* MoO2Br2(a) → MoO2Br(a) + Br(a) on Si-terminated t-MoSi2(112) predosed to a coverage of 12.1 O atoms/nm², surface cell area 1.24 nm²: harmonic transition-state theory on r2SCAN+rVV10//rev-vdW-DF2 (remark: the same calculation in rev-vdW-DF2 missed its lab check on clean surfaces' barriers; the layer has a lower arrangement that the search missed; the surface itself rearranges; the layer rearranges into a higher form than its reference, and a lower one may exist; may include a further rebuilding of the surface) log10 of the reaction probability per collision from the gas (300 °C, if the layer doesn't block it) -5.4
* the gas-phase reaction IrBr4 → IrBr3 + Br: a collision-limit estimate on CCSD(T)//PBE0-D3(BJ) (remark: not checked against measurements; a ground state's spin is unsure; the program warned about an electronic state) log10 of an upper bound on the high-pressure rate constant in s⁻¹ (200 °C) -6.0, log10 of an upper bound on the high-pressure rate constant in s⁻¹ (300 °C) -2.0, log10 of an upper bound on the high-pressure rate constant in s⁻¹ (400 °C) 0.7
* rutile GeO2 (P42/mnm), F on O's site next to a vacancy of Ge, charge -2, spin 1/2, about Cs symmetry, nucleus: Ge with 6 O at 1.75 to 1.98 Å, 4.32 Å from the atom with the most spin: HSE06 (remark: the isotropic part lacks core polarization) principal ⁷³Ge hyperfine value (smallest in size) 1.25 MHz, principal ⁷³Ge hyperfine value (middle in size) 1.25 MHz, principal ⁷³Ge hyperfine value (largest in size) 1.27 MHz
* (110) MgO/CaO superlattice in the rock-salt structure, 2 and 2 cation planes in turn, stress-free, space group Pmmn: PBEsol (remark: not checked against measurements) lowest zone-center optical phonon (16-atom cell, no LO-TO splitting) 125 cm-1, highest zone-center optical phonon (16-atom cell, no LO-TO splitting) 532 cm-1